DFT results

When the reaction CO* → C* + O* on Ru(10-15) precovered with 8.9 CO per nm² (1.35 nm² cell) is calculated with harmonic transition-state theory on optB88-vdW//rev-vdW-DF2 (remark: the same calculation in rev-vdW-DF2 missed its lab check on clean surfaces' barriers; the layer rearranges into a higher form than its reference, and a lower one may exist; the search may have missed a lower arrangement of the layer), the log10 of the rate constant of the forward reaction in s⁻¹ at 200 °C is 1.0, the log10 of the rate constant of the forward reaction in s⁻¹ at 300 °C is 3.0, the log10 of the rate constant of the forward reaction in s⁻¹ at 400 °C is 4.5 and the log10 of the reverse rate constant in s⁻¹ at 300 °C, per site at unit coverages is 4.2.

When the reaction Zr(cyclo[CCHCHCHCH])(N(CH3)2)3* → Zr(N(CH3)2)3* + cyclo[CCHCHCHCH]* on Si-terminated ZrSi2(021) (axes c < a < b) is calculated with harmonic transition-state theory on optB88-vdW//rev-vdW-DF2 (remark: the same calculation in rev-vdW-DF2 missed its lab check on barriers), the log10 of the rate constant of the forward reaction in s⁻¹ at 200 °C is 2.0, the log10 of the rate constant of the forward reaction in s⁻¹ at 300 °C is 4.1, the log10 of the rate constant of the forward reaction in s⁻¹ at 400 °C is 5.6 and the log10 of the reverse rate constant in s⁻¹ at 300 °C, per site at unit coverages is 3.0.

We ran harmonic transition-state theory on optB88-vdW//rev-vdW-DF2 on the reaction CoCp2* → Co(cyclo[CCHCHCHCH])(Cp)* + H* on Co(0001) (remark: the same calculation in rev-vdW-DF2 missed its lab check on barriers; it probably has a faster way to split) and found that its log10 of the rate constant of the forward reaction in s⁻¹ at 200 °C is 9.7, its log10 of the rate constant of the forward reaction in s⁻¹ at 300 °C is 10.2, its log10 of the rate constant of the forward reaction in s⁻¹ at 400 °C is 10.5, its log10 of the reverse rate constant in s⁻¹ at 300 °C, per site at unit coverages is -3.1 and its log10 of the probability of reaction per surface impingement from the gas at 300 °C is 0.0.

When the reaction Si(CH3)3(N(C(CH3)(NCH3))(CH3))* → Me-amd* + Si(CH3)3* on Ir(111) (Me-amd: N,N'-dimethylacetamidinate) is calculated with harmonic transition-state theory on rev-vdW-DF2 (remark: this method missed its lab check on barriers), the log10 of the rate constant of the forward reaction in s⁻¹ at 200 °C is 4.6, the log10 of the rate constant of the forward reaction in s⁻¹ at 300 °C is 6.1, the log10 of the rate constant of the forward reaction in s⁻¹ at 400 °C is 7.2, the log10 of the reverse rate constant in s⁻¹ at 300 °C, per site at unit coverages is -5.3 and the log10 of the probability of reaction per surface impingement from the gas at 300 °C is -0.1.

When SiBr₂N(CH₃)₂* dissociation to N(CH₃)₂* + SiBr₂* on Si-terminated TiSi₂ (C54) (111) is calculated with harmonic transition-state theory on rev-vdW-DF2 (remark: this method missed its lab check on barriers), the log10 of the rate constant of the forward reaction in s⁻¹ at 200 °C is 7.0, the log10 of the rate constant of the forward reaction in s⁻¹ at 300 °C is 8.2, the log10 of the rate constant of the forward reaction in s⁻¹ at 400 °C is 9.0 and the log10 of the reverse rate constant in s⁻¹ at 300 °C, per site at unit coverages is 10.4.

We ran harmonic transition-state theory on rev-vdW-DF2 on *CH₃N(CH)CH₃ → *CH₃N(C)CH₃ + *H over Rh(111) (remark: this method missed its lab check on barriers) and found that its log10 of the rate constant of the forward reaction in s⁻¹ at 200 °C is 10.0, its log10 of the rate constant of the forward reaction in s⁻¹ at 300 °C is 10.7, its log10 of the rate constant of the forward reaction in s⁻¹ at 400 °C is 11.2 and its log10 of the reverse rate constant in s⁻¹ at 300 °C, per site at unit coverages is 3.2.

We ran harmonic transition-state theory on RPBE//rev-vdW-DF2 on loss of one H atom from adsorbed CH₂C to the surface, forming CHC* and H*, on Si-terminated MoSi₂(112) in the tetragonal phase (remark: the surface itself rearranges) and found that its log10 of the rate constant of the forward reaction in s⁻¹ at 200 °C is -1.3, its log10 of the rate constant of the forward reaction in s⁻¹ at 300 °C is 1.3 and its log10 of the rate constant of the forward reaction in s⁻¹ at 400 °C is 3.1.

We ran harmonic transition-state theory on rev-vdW-DF2 on the TiSi(210) surface reaction C₂H₅* → CH₃CH* + H* (Si-terminated slab, cell edges b < c < a) (remark: this method missed its lab check on barriers; the barrier may be too low, as DFT didn't follow the whole path) and found that its log10 of the rate constant of the forward reaction in s⁻¹ at 200 °C is 7.0, its log10 of the rate constant of the forward reaction in s⁻¹ at 300 °C is 7.9, its log10 of the rate constant of the forward reaction in s⁻¹ at 400 °C is 8.6 and its log10 of the reverse rate constant in s⁻¹ at 300 °C, per site at unit coverages is 5.2.

We ran harmonic transition-state theory on rev-vdW-DF2 on the dissociation step *CCHCHCCHCC → *CCHCHC + *CHCC on the (110) facet of Mo (remark: this method missed its lab check on barriers) and found that its log10 of the rate constant of the forward reaction in s⁻¹ at 200 °C is 2.8, its log10 of the rate constant of the forward reaction in s⁻¹ at 300 °C is 4.7, its log10 of the rate constant of the forward reaction in s⁻¹ at 400 °C is 6.0 and its log10 of the reverse rate constant in s⁻¹ at 300 °C, per site at unit coverages is 2.3.

We ran harmonic transition-state theory on rev-vdW-DF2 on *CH₃C(N)CH₂O → *CH₃C(CH₂)N + *O over Cu(111) (remark: this method missed its lab check on barriers) and found that its log10 of the rate constant of the forward reaction in s⁻¹ at 200 °C is 0.8, its log10 of the rate constant of the forward reaction in s⁻¹ at 300 °C is 2.8, its log10 of the rate constant of the forward reaction in s⁻¹ at 400 °C is 4.3 and its log10 of the reverse rate constant in s⁻¹ at 300 °C, per site at unit coverages is 7.6.

When surface decomposition of CH₂CH* to CH₂C* + H* on the Si termination of Mo₃Si(110) is calculated with harmonic transition-state theory on r2SCAN+rVV10//rev-vdW-DF2 (remark: the same calculation in rev-vdW-DF2 missed its lab check on barriers), the log10 of the rate constant of the forward reaction in s⁻¹ at 200 °C is 6.6, the log10 of the rate constant of the forward reaction in s⁻¹ at 300 °C is 7.7, the log10 of the rate constant of the forward reaction in s⁻¹ at 400 °C is 8.6 and the log10 of the reverse rate constant in s⁻¹ at 300 °C, per site at unit coverages is 9.9.

We ran harmonic transition-state theory on RPBE//rev-vdW-DF2 on the reaction Si(CH3)3* → Si(CH3)2* + CH3* on Ni(111) and found that its log10 of the rate constant of the forward reaction in s⁻¹ at 200 °C is 7.0, its log10 of the rate constant of the forward reaction in s⁻¹ at 300 °C is 7.9, its log10 of the rate constant of the forward reaction in s⁻¹ at 400 °C is 8.5 and its log10 of the reverse rate constant in s⁻¹ at 300 °C, per site at unit coverages is 7.5.

When the surface reaction Ta(CH₃)₃Cl₂_ads + H_ads → Ta(CH₃)₂Cl₂_ads + CH₄_ads on Al-terminated Al₃Ta(110) is calculated with harmonic transition-state theory on optB88-vdW//rev-vdW-DF2 (remark: the same calculation in rev-vdW-DF2 missed its lab check on barriers; an adsorbed state has a lower form, perhaps behind a barrier; a lower minimum lies just before the saddle), the log10 of the forward rate constant in s⁻¹ at 200 °C, per site at unit coverages is 6.9, the log10 of the forward rate constant in s⁻¹ at 300 °C, per site at unit coverages is 7.5 and the log10 of the forward rate constant in s⁻¹ at 400 °C, per site at unit coverages is 7.9.

We ran harmonic transition-state theory on RPBE//rev-vdW-DF2 on CH₂CCH₂* → CH₂CCH* + H* on the N-terminated ε-TaN(101̄1) surface and found that its log10 of the rate constant of the forward reaction in s⁻¹ at 200 °C is 9.2, its log10 of the rate constant of the forward reaction in s⁻¹ at 300 °C is 9.9, its log10 of the rate constant of the forward reaction in s⁻¹ at 400 °C is 10.4, its log10 of the reverse rate constant in s⁻¹ at 300 °C, per site at unit coverages is 2.8 and its log10 of the probability of reaction per surface impingement from the gas at 300 °C is 0.0.

When the reaction Ni(CH2CHCH2)(Cp)* → Ni(Cp)* + CH2CHCH2* on Ni/Si-terminated NiSi(111) is calculated with harmonic transition-state theory on rev-vdW-DF2 (remark: this method missed its lab check on barriers), the log10 of the rate constant of the forward reaction in s⁻¹ at 200 °C is 8.7, the log10 of the rate constant of the forward reaction in s⁻¹ at 300 °C is 9.6, the log10 of the rate constant of the forward reaction in s⁻¹ at 400 °C is 10.2, the log10 of the reverse rate constant in s⁻¹ at 300 °C, per site at unit coverages is -13.0 and the log10 of the probability of reaction per surface impingement from the gas at 300 °C is 0.0.

We ran harmonic transition-state theory on RPBE//rev-vdW-DF2 on loss of one I atom from adsorbed SiI₃OH to the surface, forming SiI₂OH* and I*, on Si-terminated WSi₂(112) in the tetragonal phase (remark: the reactant is unbound in this method, so this means little) and found that its log10 of the rate constant of the forward reaction in s⁻¹ at 200 °C is 11.3, its log10 of the rate constant of the forward reaction in s⁻¹ at 300 °C is 11.6 and its log10 of the rate constant of the forward reaction in s⁻¹ at 400 °C is 11.8.

We ran harmonic transition-state theory on r2SCAN+rVV10//rev-vdW-DF2 on the reaction Al(N(CH3)2)F2* → Al(N(CH3)2)F* + F* on Al-terminated γ-TiAl(110) (remark: the same calculation in rev-vdW-DF2 missed its lab check on barriers; the slab's lower magnetic state isn't used) and found that its log10 of the rate constant of the forward reaction in s⁻¹ at 200 °C is 4.9, its log10 of the rate constant of the forward reaction in s⁻¹ at 300 °C is 6.4, its log10 of the rate constant of the forward reaction in s⁻¹ at 400 °C is 7.4, its log10 of the reverse rate constant in s⁻¹ at 300 °C, per site at unit coverages is 11.0 and its log10 of the probability of reaction per surface impingement from the gas at 300 °C is 0.0.

When the reaction NH* → H* + N* on Al-terminated Al3Ti(110) is calculated with harmonic transition-state theory on r2SCAN+rVV10//rev-vdW-DF2 (remark: the same calculation in rev-vdW-DF2 missed its lab check on barriers), the log10 of the rate constant of the forward reaction in s⁻¹ at 200 °C is -0.3, the log10 of the rate constant of the forward reaction in s⁻¹ at 300 °C is 2.1, the log10 of the rate constant of the forward reaction in s⁻¹ at 400 °C is 3.8 and the log10 of the reverse rate constant in s⁻¹ at 300 °C, per site at unit coverages is 5.6.

When the reaction Al(EtCp)Cl* → Al(EtCp)* + Cl* on Al/Ni-terminated NiAl(110) is calculated with harmonic transition-state theory on rev-vdW-DF2 (remark: this method missed its lab check on barriers), the log10 of the rate constant of the forward reaction in s⁻¹ at 200 °C is 10.9, the log10 of the rate constant of the forward reaction in s⁻¹ at 300 °C is 11.1, the log10 of the rate constant of the forward reaction in s⁻¹ at 400 °C is 11.3 and the log10 of the reverse rate constant in s⁻¹ at 300 °C, per site at unit coverages is 11.8.

When *W(CH₃) + *O → *W(CH₂) + *OH on W(110) is calculated with harmonic transition-state theory on RPBE//rev-vdW-DF2, the log10 of the forward rate constant in s⁻¹ at 200 °C, per site at unit coverages is -5.3, the log10 of the forward rate constant in s⁻¹ at 300 °C, per site at unit coverages is -2.4, the log10 of the forward rate constant in s⁻¹ at 400 °C, per site at unit coverages is -0.3 and the log10 of the reverse rate constant in s⁻¹ at 300 °C, per site at unit coverages is 10.3.

We ran harmonic transition-state theory on rev-vdW-DF2 on the reaction AlCpCl2* → AlCpCl* + Cl* on Al/Ir-terminated IrAl(110) (remark: this method missed its lab check on barriers; the saddle has no imaginary mode on a rigid slab) and found that its log10 of the rate constant of the forward reaction in s⁻¹ at 200 °C is 8.8, its log10 of the rate constant of the forward reaction in s⁻¹ at 300 °C is 9.4, its log10 of the rate constant of the forward reaction in s⁻¹ at 400 °C is 9.8, its log10 of the reverse rate constant in s⁻¹ at 300 °C, per site at unit coverages is 9.0 and its log10 of the probability of reaction per surface impingement from the gas at 300 °C is 0.0.

When the splitting of surface-bound MoO₂Br₂ into surface-bound MoO₂Br and one bromine adatom on the (001) face of beta-Mo₂N terminated by molybdenum and nitrogen is calculated with harmonic transition-state theory on optB88-vdW//rev-vdW-DF2 (remark: the same calculation in rev-vdW-DF2 missed its lab check on barriers; it probably has a faster way to split), the log10 of the rate constant of the forward reaction in s⁻¹ at 200 °C is 10.9, the log10 of the rate constant of the forward reaction in s⁻¹ at 300 °C is 11.2, the log10 of the rate constant of the forward reaction in s⁻¹ at 400 °C is 11.4, the log10 of the reverse rate constant in s⁻¹ at 300 °C, per site at unit coverages is 11.3 and the log10 of the probability of reaction per surface impingement from the gas at 300 °C is 0.0.

When cyclo[C(CHCH₃)CHCHCHCH]* -> cyclo[C(CHCH₃)CCHCHCH]* + H* on Si-terminated NiSi₂(111) is calculated with harmonic transition-state theory on rev-vdW-DF2 (remark: this method missed its lab check on barriers), the log10 of the rate constant of the forward reaction in s⁻¹ at 200 °C is -2.9, the log10 of the rate constant of the forward reaction in s⁻¹ at 300 °C is -0.1, the log10 of the rate constant of the forward reaction in s⁻¹ at 400 °C is 1.9, the log10 of the reverse rate constant in s⁻¹ at 300 °C, per site at unit coverages is 4.0 and the log10 of the probability of reaction per surface impingement from the gas at 300 °C is -0.4.

We ran harmonic transition-state theory on RPBE//rev-vdW-DF2 on the reaction CH2* → CH* + H* on Si-terminated NbSi2(10-12) and found that its log10 of the rate constant of the forward reaction in s⁻¹ at 200 °C is 7.8, its log10 of the rate constant of the forward reaction in s⁻¹ at 300 °C is 8.7, its log10 of the rate constant of the forward reaction in s⁻¹ at 400 °C is 9.4 and its log10 of the reverse rate constant in s⁻¹ at 300 °C, per site at unit coverages is 7.1.

When scission of CH₃C(CH)OH* into CH₃C(CH)O* and H* on Si-terminated MnP-type RhSi(011) (cell axes ordered b < a < c) is calculated with harmonic transition-state theory on RPBE//rev-vdW-DF2, the log10 of the rate constant of the forward reaction in s⁻¹ at 200 °C is 4.5, the log10 of the rate constant of the forward reaction in s⁻¹ at 300 °C is 5.8, the log10 of the rate constant of the forward reaction in s⁻¹ at 400 °C is 6.8 and the log10 of the reverse rate constant in s⁻¹ at 300 °C, per site at unit coverages is 0.9.

We ran harmonic transition-state theory on r2SCAN+rVV10//rev-vdW-DF2 on the reaction SiH2I* → SiH2* + I* on Co/Si-terminated CoSi(100) (remark: the same calculation in rev-vdW-DF2 missed its lab check on barriers; the saddle has no imaginary mode on a rigid slab; the slab's lower magnetic state isn't used) and found that its log10 of the rate constant of the forward reaction in s⁻¹ at 200 °C is 10.7, its log10 of the rate constant of the forward reaction in s⁻¹ at 300 °C is 11.0, its log10 of the rate constant of the forward reaction in s⁻¹ at 400 °C is 11.3 and its log10 of the reverse rate constant in s⁻¹ at 300 °C, per site at unit coverages is 12.1.